First-principles data

Q: What does r2SCAN+rVV10 give for ordered Mg<sub>0.2</sub>Cd<sub>0.8</sub>S (space group I-4m2)?
A: The E<sub>form</sub> is -0.95 eV per atom.

Q: What does r²SCAN give for Mo<sub>3</sub>Y<sub>2</sub>O<sub>12</sub> (space group Pba2)?
A: The total magnetic moment per atom is 0.00 Bohr magnetons per atom.

Q: What does r2SCAN+rVV10 give for BaN<sub>2</sub> (space group C2/c)?
A: The shear elastic modulus is 31 GPa and the modulus of elasticity in tension is 79 GPa.

Task: estimate the r2SCAN+rVV10 result for the (112) surface of Zr4GaP (space group P4/mcc).
Answer: vacuum work function 3.54 eV